{"formula": "zinc-blende AlP", "case": "Niᵢ center", "xc": "DFT-HSE06", "distance from the Ni atom to its nearest neighbour, P (charge +1) [Å]": 2.34}